Simulation summary

## intermetallic Ti₄WIr₃ (space group Im3̄m, no. 229), (211) surface
r2SCAN meta-GGA results
surface energy: 2.61 J m⁻²

## β-InSe (space group P63/mmc), interstitial Cd
the study of a defect (r2SCAN+rVV10, against HSE06's band edges) results
defect formation energy for a midgap Fermi level, minimized over the allowed atomic chemical potentials: 0.76 eV
interstitial E_f at EF = Eg/2 (elemental chemical potential): 0.61 eV

## intermetallic Zr₂IrAl₃ (space group P6₃/mmc, no. 194)
DFT (PBEsol) results
net magnetic moment μ: 0.00 μB per atom

## lanthanum gallium bismuth antimonide (LaGaBiSb) (space group C222₁, no. 20), (111) surface
r2SCAN+rVV10 results
surface energy: 0.78 J m⁻²

## scandium carbide (Sc₄C₅) (space group Pbam, no. 55), (120) surface
r2SCAN+rVV10 results
surface energy: 1.78 J m⁻²

## Sc3Ag4Al4 (space group Immm), (100) surface
r2SCAN meta-GGA results
surface energy: 0.99 J m⁻²

## Ag₂CuAsSe₄ (space group I4̄2m, no. 121), neutral v_Ag
r2SCAN+rVV10 results
vacancy-induced change in total magnetic moment: 0.00 μ_B

## Hf15TaC8N8 (space group P1)
DFT-LDA results
K0: 286 GPa